DFT results

At the optB86b-vdW on r2SCAN geometries level, dissolved Os in ZrC in Fm-3m (rich limits set by the pure elements or spontaneous vacancies, ignoring other compounds) (remark: the same calculation in r2SCAN missed its lab check; this route is in doubt) shows an equilibrium activation energy of diffusion by Zr vacancies, from its most stable site (Zr-rich) of 10.97 eV and an equilibrium activation energy of diffusion by Zr vacancies, from its most stable site (C-rich) of 9.78 eV.